DFT results

* CdMgS2 [P4/mmm, No. 123]: DFT-LDA K_0 88 GPa
* O8Rb2Se2Sn [R-3m, No. 166]: HSE06 hybrid DFT K_0 37 GPa
* Ge2Pu [P6/mmm, No. 191]: MACE-MPA-0 (machine-learned potential) (remark: not the ground state) K_0 86 GPa
* CaCu3Si2 [P6/mmm]: DFT (PBEsol) K_0 104 GPa
* Fe4Pd3Pt [C2/m, No. 12]: SevenNet-0 (machine-learned potential) K_0 121 GPa
* O6PbSrTe [P312, No. 149], in the SrSnTeO6 lattice: DFT (PBEsol) K_0 108 GPa
* Au2B2S2SeTe [C2, No. 5]: MACE-MPA-0 (machine-learned potential) K_0 66 GPa
* Mg3Hg2S3Te2 [I-4m2]: PET-MAD-S 1.6 (machine-learned potential) K_0 48 GPa
* Ge2RuTi2 [P4/mbm, No. 127]: DFT (PBEsol) K_0 171 GPa
* Al4MnPd5 [P4/mmm, No. 123]: r2SCAN meta-GGA (remark: not the ground state) K_0 159 GPa
* NiAgAl2 [Fm-3m]: GAM K_0 125 GPa
* AuFe2Zr3 [P4/mmm, No. 123]: EAM (force field) K_0 136 GPa
* BSSe [P-1, No. 2]: PET-MAD-S 1.6+D3(BJ) (machine-learned potential) K_0 12 GPa
* AgAu3In2Sn3 [P3m1, No. 156]: DFT (PBEsol) K_0 80 GPa
* TaIr5 [C2/m], on the lattice of TaPt5: DFT (PBEsol) K_0 276 GPa
* ZrRuCuAl [F-43m]: MACE-MPA-0 (machine-learned potential) K_0 162 GPa